Simulation summary

AM05 predicts that Pt3V2 [Immm, no. 71] (+3% biaxial strain in the (100) plane, other dimensions held) has a DOS within ~0.2 eV of E_F of 0.878 states/eV per atom. r2SCAN+D3(BJ) predicts that C6H14AgN4O12 [P-1, no. 2] (+2% biaxial strain in the (001) plane) has a cell parameter a of 5.335 Å, a lattice parameter b of 6.886 Å, a lattice constant c of 10.13 Å, a density ρ of 2.138 g/cm3, an average nearest-neighbour interatomic distance of 1.118 Å and a d_min(Ag–first shell) of 2.153 Å. GLLB-SC predicts that ordered Si0.5Ge0.5 [P-6m2, no. 187] (+1.5% biaxial strain in the (10-10) plane, other dimensions held) has a harmonic mean of the directional hole effective masses of 0.183 m_e. r2SCAN+D3(BJ) predicts that Mo3VSe7Te [P3m1, no. 156] has an atomic volume of 21 Å^3/atom.